LaCu$_{2}$InO$_{4}$ in P-3m1, neutral Cu antisite on the La site, supercell of 32 atoms
functional: rSCAN
net magnetic moment of the simulation cell (spin only): 2 μ_B
highest spin magnetic moment among all atomic sites: 0.786 μ_B